First-principles data

Task: estimate the LAK result for BiO5Sr2Tl (Immm).
Answer: electron effective mass m* 1.34 m_e

Q: What does HLE17 give for Ca2Cl6Pb (P-31c)?
A: The electron effective mass m* is 4.60 m_e.

Task: estimate the mBJ result for F4KSb (C2) (remark: doubtful).
Answer: electron effective mass m* 1.72 m_e

Task: estimate the TASK result for P3RbZn4 (R-3m).
Answer: electron effective mass m* 0.31 m_e

Q: What does PBEsol give for Sc2MoO6 (I-42m)?
A: The electron effective mass m* is 2.45 m_e.

Task: estimate the PBEsol result for BaHfS4Sr (Cmmm) ((001) plane strained biaxially by +0.5%) (remark: doubtful).
Answer: electron effective mass m* 0.23 m_e

Task: estimate the HSE06 result for AsCsI6Li2 (R-3) (remark: doubtful).
Answer: electron effective mass m* 1.34 m_e

Q: What does r²SCAN+D3(BJ)-ATM give for C10H8As3O6Nb (C2)?
A: The electron effective mass m* is 1.06 m_e.

Q: What does PBEsol give for Hg3Mg2S6Zn (P3m1)?
A: The electron effective mass m* is 0.09 m_e.

Q: What does r²SCAN give for CrO (P42/mmc) ((001) plane strained biaxially by -2.4%)?
A: The electron effective mass m* is 0.86 m_e.

Q: What does HSE06 give for AlBGaP3 (Cm) (remark: doubtful)?
A: The electron effective mass m* is 0.34 m_e.

Q: What does r²SCAN give for Cu2MgCl4 (Aem2) (at 2 GPa) (remark: doubtful: this method may have relaxed the cell to another structure than the given one)?
A: The electron effective mass m* is 0.38 m_e.

Q: What does PBEsol give for PbSrAsSbO6 (F-43m) (remark: doubtful: the gap is so narrow that the bands may be inverted)?
A: The electron effective mass m* is 0.23 m_e.

Q: What does r²SCAN give for Hf3ZrS5Se3 (P3m1)?
A: The electron effective mass m* is 0.49 m_e.

Q: What does r²SCAN give for stannite-type CuMn2InSe4 (I-42m) (+1% uniaxial strain along [110])?
A: The electron effective mass m* is 0.23 m_e.

Q: What does r²SCAN give for CaI4K2 (C2/m) (remark: doubtful)?
A: The electron effective mass m* is 0.75 m_e.